First-principles data

Compound, Space group, Case, Functional, Remark, Result
trigonal TiMo3Si2C6, No. 156, -0.75% uniaxial strain parallel to [0001], MACE-MPA-0 (machine-learned potential), -, strain energy per atom 0.276 meV per atom; σ_uniaxial (tensile > 0) -1.030 GPa
LuAl, Pm-3m, -1.6% uniaxial strain along [001], SevenNet-l3i5 (machine-learned potential), -, strain energy per atom 0.202 meV per atom; σ_uniaxial (tensile > 0) -0.203 GPa
MgCu2SiSeTe3, Cm, +2.25% biaxial strain in the (001) plane, PET-MAD-S 1.6 (machine-learned potential), -, strain energy per atom 4.905 meV per atom; mean in-plane normal stress in the tension-positive convention 1.308 GPa
B4P3Sb, Amm2, +1.5% uniaxial strain along [100], DFT (PBEsol), -, strain energy per atom 2.788 meV per atom; σ_uniaxial (tensile > 0) 4.552 GPa
trigonal Ta2Si3C5, No. 156, -1.5% uniaxial strain parallel to [0001], SevenNet-l3i5 (machine-learned potential), -, strain energy per atom 2.573 meV per atom; σ_uniaxial (tensile > 0) -4.582 GPa
ScAl3N4, P3m1, -0.5% biaxial strain in the (0001) plane, DFT-LDA, -, strain energy per atom 0.656 meV per atom; mean in-plane normal stress in the tension-positive convention -1.815 GPa
B1 InN, -, +1% uniaxial strain parallel to [111], GFN1-xTB (tight binding), -, strain energy per atom 0.653 meV per atom; σ_uniaxial (tensile > 0) 1.309 GPa
tetragonal Li2BaTiO4, No. 121, +0.75% uniaxial strain parallel to [001], DFT (PBEsol), -, strain energy per atom 0.212 meV per atom; σ_uniaxial (tensile > 0) 0.686 GPa
rhombohedral BeCd2ZnTe4, No. 160, (0001) in-plane biaxial strain of +2%, DFT (PBEsol), -, strain energy per atom 5.772 meV per atom; mean in-plane normal stress in the tension-positive convention 1.537 GPa
tetragonal MgAg2SnS4, No. 111, (001) in-plane biaxial strain of -3%, rVV10, -, strain energy per atom 6.505 meV per atom; mean in-plane normal stress in the tension-positive convention -1.454 GPa
ZnCd4S2Se3, R3m, +1% biaxial strain in the (0001) plane, Stillinger-Weber (force field), -, strain energy per atom 2.038 meV per atom; mean in-plane normal stress in the tension-positive convention 1.276 GPa
MgZn3S4, P-43m, -1.5% biaxial strain in the (001) plane, PET-MAD-S 1.6 (machine-learned potential), -, strain energy per atom 2.122 meV per atom; mean in-plane normal stress in the tension-positive convention -1.191 GPa
orthorhombic CsAuMgTe2, No. 67, (010) in-plane biaxial strain of -1.5%, SevenNet-0 (machine-learned potential), -, strain energy per atom 1.010 meV per atom; mean in-plane normal stress in the tension-positive convention -0.278 GPa
MgCd3SeTe3, P3m1, +1.5% uniaxial strain along [11-20], DFT-LDA, -, strain energy per atom 0.744 meV per atom; σ_uniaxial (tensile > 0) 0.518 GPa
cubic BeO2, No. 205, (001) in-plane biaxial strain of -1%, rMS-RPBEl, -, strain energy per atom 1.720 meV per atom; mean in-plane normal stress in the tension-positive convention -3.623 GPa
Be2SnSiAs4, I-4, -1.6% biaxial strain in the (110) plane, r2SCAN meta-GGA, -, strain energy per atom 5.784 meV per atom; mean in-plane normal stress in the tension-positive convention -2.883 GPa
Nb2O2IBr3, P1, +3% uniaxial strain along [010], CHGNet 0.3.0+D3(BJ) (machine-learned potential), doubtful: it relaxed to a cell whose proportions differ from the given one's by over 8%, strain energy per atom -15.47 meV per atom; σ_uniaxial (tensile > 0) 0.946 GPa
LaSc4, I4/mmm, "+2.4% uniaxial strain along [001], other dimensions held", SevenNet-l3i5 (machine-learned potential), -, strain energy per atom 3.465 meV per atom; σ_uniaxial (tensile > 0) 1.708 GPa
trigonal CaMn2P2, No. 164, -0.75% uniaxial strain parallel to [0001], HISS, doubtful, strain energy per atom 0.374 meV per atom; σ_uniaxial (tensile > 0) -0.787 GPa
LN-type ZnTiO3, -, -4.5% uniaxial strain parallel to [0001], PET-OMAD-S+D3(BJ) (machine-learned potential), -, strain energy per atom 12.57 meV per atom; σ_uniaxial (tensile > 0) -9.133 GPa
wurtzite ZnO, P63mc, +1.2% biaxial strain in the (10-10) plane, MACE-MPA-0 (machine-learned potential), -, strain energy per atom 1.981 meV per atom; mean in-plane normal stress in the tension-positive convention 2.131 GPa
GeSi2, Imma, "-3% biaxial strain in the (001) plane, other dimensions held", PET-OMAD-S (machine-learned potential), -, strain energy per atom 23.09 meV per atom; mean in-plane normal stress in the tension-positive convention -6.336 GPa
monoclinic YSc3O8, No. 8, (010) in-plane biaxial strain of +0.8%, DFT (PBEsol), -, strain energy per atom 1.135 meV per atom; mean in-plane normal stress in the tension-positive convention 2.087 GPa
monoclinic HgTl2PbCl4, No. 12, (100) in-plane biaxial strain of -3%, r2SCAN+SOC, -, strain energy per atom 4.454 meV per atom; mean in-plane normal stress in the tension-positive convention -0.777 GPa
hexagonal ThTlInF6, No. 174, (0001) in-plane biaxial strain of +1.5%, PET-OMat-S (machine-learned potential), -, strain energy per atom 2.044 meV per atom; mean in-plane normal stress in the tension-positive convention 1.185 GPa
BaAuIn3, I4mm, -1% biaxial strain in the (110) plane, PET-MAD-S 1.6 (machine-learned potential), -, strain energy per atom 1.540 meV per atom; mean in-plane normal stress in the tension-positive convention -0.878 GPa
BeZn3Te4, I-42m, -1% biaxial strain in the (001) plane, PET-OMAD-S+D3(BJ) (machine-learned potential), -, strain energy per atom 1.234 meV per atom; mean in-plane normal stress in the tension-positive convention -0.786 GPa
cubic Ni3In, No. 221, +1% uniaxial strain parallel to [110], MACE-MPA-0 (machine-learned potential), -, strain energy per atom 0.752 meV per atom; σ_uniaxial (tensile > 0) 1.800 GPa
Cr2AlB, P63/mmc, +1.6% uniaxial strain along [11-20], SevenNet-0 (machine-learned potential), -, strain energy per atom 0.985 meV per atom; σ_uniaxial (tensile > 0) 1.762 GPa
rock-salt HfC, -, +1.5% uniaxial strain parallel to [110], PET-OMat-S (machine-learned potential), -, strain energy per atom 3.313 meV per atom; σ_uniaxial (tensile > 0) 5.710 GPa
wurtzite MgTe, -, (0001) in-plane biaxial strain of +1.5%, DFT-LDA, -, strain energy per atom 2.850 meV per atom; mean in-plane normal stress in the tension-positive convention 0.915 GPa
tetragonal MgCdPbZnSe4, No. 82, -1% uniaxial strain parallel to [110], r2SCAN meta-GGA, -, strain energy per atom 0.108 meV per atom; σ_uniaxial (tensile > 0) -0.122 GPa